Simulation summary

1. ordered Sc0.6In0.2Ga0.2N (#44): hybrid DFT (HSE06) theoretical min. direct gap 2.248 eV
2. In2O3 (#12), at 4 GPa: hybrid DFT (HSE06) theoretical min. direct gap 2.321 eV; vs measured: In2O3 (cubic, Ia-3) at ambient pressure: band gap 2.8 eV
3. Sr2ZnO3 (#164), on the lattice of Ca2ZnO3: sX-LDA theoretical min. direct gap 4.682 eV
4. TiSeS4 (#10): DD-RSH-CAM theoretical min. direct gap 1.039 eV